According to PBEsol, intermetallic Nb6InBi in No. 200 has a bulk modulus of 169 GPa.

At the PET-OMAD-S (machine-learned potential) level, Mg2ScPb in P4/mmm shows a bulk modulus of 45 GPa.

According to PBEsol, Ge2 Nb1 O8 Sc1 in No. 82 has a bulk modulus of 216 GPa.

At the PET-OMat-S (machine-learned potential) level, Mg2YN in R-3m shows a bulk modulus of 52 GPa.

At the PBEsol level, intermetallic LaAu2AgGa2 in No. 164 shows a bulk modulus of 100 GPa.

According to r2SCAN, ordered Ge0.2Si0.8 in No. 12 has a bulk modulus of 92 GPa.

According to PBEsol, Mn2Al2SiGe in Imma has a bulk modulus of 145 GPa.

At the PBEsol level, Br4 Cl1 Cs2 I1 Ti1 in No. 107 shows a bulk modulus of 11 GPa.

At the PET-OMAD-S+D3(BJ) (machine-learned potential) level, Ge1 S2 Se4 Sn2 in No. 156 (remark: doubtful: it relaxed to a cell whose proportions differ from the given one's by over 8%) shows a bulk modulus of 47 GPa.

At the PBEsol level, strontium palladium arsenide (Sr3PdAs4) in No. 71 shows a bulk modulus of 54 GPa.

At the PET-OMat-S (machine-learned potential) level, Hg7S3SeTe3 in R3m shows a bulk modulus of 39 GPa.

According to GFN1-xTB (tight binding), ordered InP0.875As0.125 in No. 216 has a bulk modulus of 66 GPa.

At the PBEsol level, TiCrN in P4/nmm shows a bulk modulus of 278 GPa.

According to PBEsol, Mg3 S4 Te1 Zn2 in No. 1 has a bulk modulus of 59 GPa.

According to PBEsol, intermetallic Mg2Y in No. 139 has a bulk modulus of 41 GPa.

According to PET-OMAD-S (machine-learned potential), lead cadmium telluride (Pb7CdTe8) in No. 47 has a bulk modulus of 42 GPa.